Simulation summary

Si(100)-(2×1):F with one F per dimer atom, etch step (*Si)2(*SiF)SiF + H2O(g) → (*Si)2(*SiF)Si(OH) + HF(g) (H2O replacing F), lateral cell size: 1.18 nm²
functional: transition-state theory on HSE06-D3(BJ)//r2SCAN+rVV10 with a ωB97M-V cluster correction
remark: r2SCAN+rVV10 missed its lab check on barriers
log10 of the rate of crossing the barrier in s⁻¹ (from the gas at 1 Torr, per free site, 25 °C): -8.7
log10 of the rate of crossing the barrier in s⁻¹ (from the gas at 1 Torr, per free site, 250 °C): -4.0
log10 of the rate of crossing the barrier in s⁻¹ (from the gas at 1 Torr, per free site, 600 °C): -1.4
log10 of the rate constant of crossing the barrier in s⁻¹ (from the adsorbed state, 25 °C): -7.0
log10 of the rate constant of crossing the barrier in s⁻¹ (from the adsorbed state, 250 °C): 1.2
log10 of the rate constant of crossing the barrier in s⁻¹ (from the adsorbed state, 600 °C): 5.5